Computed values

## bare (110)-oriented GaP surface, recoil ejection of P from the surface, phosphorus at a depth of 2.13 Å from the slab's highest atom, attached through 4 P–Ga bonds, recoiling perpendicularly outward, 0 K, 1.25 nm² cell
r²SCAN results
mean P-Ga bond length between it and the substrate before the kick: 2.35 angstrom
initial Bader charge of the P recoil atom: -0.85 e
mean partial charge from Bader analysis on the gallium attached to it before momentum transfer: 0.83 e